Simulation summary

Within r²SCAN+rVV10, the ZrHfSe2S4(101) surface [Pm, monoclinic] is found to have a surface energy of 0.32 J/m².
the Sn2HfS4(201) surface [Pnma, orthorhombic] was studied in r2SCAN, where its surface energy equals 0.25 J/m².
the Mo4KO6(100) surface [P4/mbm, tetragonal] was studied in r2SCAN, where its surface energy equals 0.98 J/m².
Within r²SCAN+rVV10, the chalcopyrite BeSiAs2(100) surface is found to have a surface energy of 1.26 J/m².
The (001) surface of Cu2HgGeTeS3 [Cm] was studied in r²SCAN+rVV10 (remark: may be polar), where its surface energy equals 0.79 J/m².
Within r²SCAN+rVV10, the (110) surface of BaCaSi [F-43m] is found to have a surface energy of 0.62 J/m².
Within r2SCAN, the orthorhombic indium(III) tungstate(010) surface is found to have a surface energy of 0.66 J/m².
Within r2SCAN, the (2-1-10) surface of GeSiB38As38 [P1] (remark: may be polar) is found to have a surface energy of 1.69 J/m².
Within r2SCAN, the antifluorite Rh2As(111) surface is found to have a surface energy of 1.56 J/m².
The (211) surface of Y2Au6Cd [Immm] was studied in r2SCAN, where its surface energy equals 1.02 J/m².
The (01-16) surface of NaGa3SnP4 [P3m1] was studied in r²SCAN+rVV10 (remark: may be polar), where its surface energy equals 0.93 J/m².
Within PBEsol, the alpha-PbO2-type germanium(IV) oxide(001) surface is found to have a surface energy of 1.41 J/m².
The (010) surface of CsLiGa2S2Br4 [P1] was studied in r2SCAN, where its surface energy equals 0.18 J/m².
The (01-15) surface of MgWC2 [R-3m] was studied in r2SCAN, where its surface energy equals 1.40 J/m².
the MgLiKSiS4(100) surface [I-4, tetragonal] was studied in r²SCAN+rVV10, where its surface energy equals 0.57 J/m².
Within r2SCAN, the ScAsS(001) surface [P4/nmm, tetragonal] is found to have a surface energy of 0.59 J/m².